Calculated properties

As on Ge's site next to interstitial F in diamond-cubic Ge in Fd-3m (at the measured lattice, charge 0, C3v symmetry) was studied in RPBE (remark: the cell may be too small), where its smallest bond length r(F–Ge) at the defect centre (64-site cell, one-point Brillouin-zone sampling) equals 2.078 Å.